{"compound": "Nd-doped wurtzite GaN with Nd on 33.3% of cation sites", "system": "0 GPa, Ga32Nd16N48 quasirandom supercell, single configuration, one polar domain", "method": "PBEsol", "remark": "the same calculation in r2SCAN+rVV10 missed its lab check", "piezoelectric constant d33 [pm/V]": 14.4, "piezoelectric constant d31 [pm/V]": -7.8, "piezoelectric constant d15 [pm/V]": -10.1, "piezoelectric constant d33,f of a clamped film (along c) [pm/V]": 6.47}
{"compound": "Y,F-codoped polar orthorhombic Hf0.5Zr0.5O2 (Pca2₁) with Y on 3.12% of cation sites and F on 1.56% of anion sites", "system": "fully relaxed, one Zr16Hf15YO63F special quasirandom structure (SQS), single-domain, x_1 along the long axis and x_3 along P, with P referenced to fluorite", "method": "r²SCAN+rVV10", "remark": "not checked against measurements", "piezoelectric constant d33 [pm/V]": -2.4, "piezoelectric constant d31 [pm/V]": -2.4, "piezoelectric constant d32 [pm/V]": -2.4, "piezoelectric constant d15 [pm/V]": -2.6, "piezoelectric constant d24 [pm/V]": 7.4, "piezoelectric constant d33,f of a clamped film (along c) [pm/V]": -3.90}
{"compound": "wurtzite GaN with Sr on 8.33% of the cation sites and Sn on 8.33% of the cation sites", "system": "stress-free, one quasi-random Ga40Sr4Sn4N48 cell, single domain", "method": "PBEsol", "remark": "the same calculation in r2SCAN+rVV10 missed its lab check", "piezoelectric constant d33 [pm/V]": 3.8, "piezoelectric constant d31 [pm/V]": -2.0, "piezoelectric constant d15 [pm/V]": -4.7, "piezoelectric constant d33,f of a clamped film (along c) [pm/V]": 2.55}
{"compound": "Sr-substituted polar orthorhombic ZrO2 with Sr on 3.12% of cation sites, having compensating vacancies on 1.56% and uncompensated vacancies on 3.12% of its O sites", "system": "fully relaxed, one Zr31SrO61 special quasirandom structure (SQS), single-domain, x_1 along the long axis and x_3 along P, with P referenced to fluorite", "method": "LDA", "remark": "not checked against measurements", "piezoelectric constant d33 [pm/V]": -5.9, "piezoelectric constant d31 [pm/V]": 2.1, "piezoelectric constant d32 [pm/V]": -3.3, "piezoelectric constant d15 [pm/V]": -0.3, "piezoelectric constant d24 [pm/V]": 9.5, "piezoelectric constant d33,f of a clamped film (along c) [pm/V]": -6.26}
{"compound": "ZrO2:Tb (Pca2₁, 12.5% cation-site substitution, 3.12% of O sites vacant for charge balance)", "system": "fully relaxed, one Zr28Tb4O62 special quasirandom structure (SQS), single-domain, x_1 along the long axis and x_3 along P, with P referenced to fluorite", "method": "r²SCAN", "remark": "not checked against measurements; a more distorted form of the stress-free polar phase is lower", "piezoelectric constant d33 [pm/V]": -1.4, "piezoelectric constant d31 [pm/V]": -0.2, "piezoelectric constant d32 [pm/V]": -2.7, "piezoelectric constant d15 [pm/V]": -0.3, "piezoelectric constant d24 [pm/V]": 11.6, "piezoelectric constant d33,f of a clamped film (along c) [pm/V]": -2.42}
{"compound": "Hf0.25Zr0.75O2:Ba (Pca2₁, 3.12% cation-site substitution, 1.56% of O sites vacant for charge balance)", "system": "fully relaxed, one Zr24Hf7BaO63 special quasirandom structure (SQS), single-domain, x_1 along the long axis and x_3 along P, with P referenced to fluorite", "method": "PBEsol", "remark": "not checked against measurements", "piezoelectric constant d33 [pm/V]": -2.4, "piezoelectric constant d31 [pm/V]": -2.2, "piezoelectric constant d32 [pm/V]": -3.7, "piezoelectric constant d15 [pm/V]": -3.3, "piezoelectric constant d24 [pm/V]": 8.2, "piezoelectric constant d33,f of a clamped film (along c) [pm/V]": -4.34}
{"compound": "Ba,Nb-codoped polar orthorhombic Hf0.5Zr0.5O2 (Pca2₁) with 6.25% Ba and 12.5% Nb on the cation sites", "system": "fully relaxed, one Hf13Zr13Nb4Ba2O64 special quasirandom structure (SQS), single-domain, x_1 along the long axis and x_3 along P, with P referenced to fluorite", "method": "LDA", "remark": "not checked against measurements", "piezoelectric constant d33 [pm/V]": -2.2, "piezoelectric constant d31 [pm/V]": -2.4, "piezoelectric constant d32 [pm/V]": -4.0, "piezoelectric constant d15 [pm/V]": -2.6, "piezoelectric constant d24 [pm/V]": 8.2, "piezoelectric constant d33,f of a clamped film (along c) [pm/V]": -4.53}